1. Cl at the Σ17 (410)[001] symmetric tilt grain boundary in fcc Cu, one solute atom per 0.79 nm²: r2SCAN meta-GGA (remark: this method missed its lab check) segregation energy at the most stable site, relative to a substitutional site in bulk Cu (negative = favorable segregation) -1.29 eV
2. Co at the coincidence interface of Cu(111) with Ta-terminated WC-type TaN(0001), substituting for Cu 1.1 Å from the interface plane, one solute atom per 0.66 nm², matched at 4:3 surface cells, rotated by 30°, TaN strained by -0.6% and -0.6%: r2SCAN meta-GGA (remark: not checked against measurements; an idealized interface, with no sites tried inside the TaN) solute segregation energy, referenced to a substitutional site in bulk Cu (negative values favour segregation) -0.23 eV
3. S at the coincidence-site interface joining Cu(001) to TiN(001), A = 0.83 nm² per solute, coincidence lattice of 13:9 surface meshes, azimuthal rotation 33.7°, TiN strained by 1.5% and 1.5%: DFT (PBEsol) (remark: not checked against measurements; an idealized interface, with no sites tried inside the TiN) segregation energy at the most stable site, relative to a substitutional site in bulk Cu (negative = favorable segregation) -1.32 eV